r2SCAN+D3(BJ)-ATM gives Hᵢ⁰ in LuLaO₂ (R3̄m) (28-atom supercell) an electronic DOS in a window of about ±0.4 eV centered on the Fermi energy of 0.222 states/eV per atom.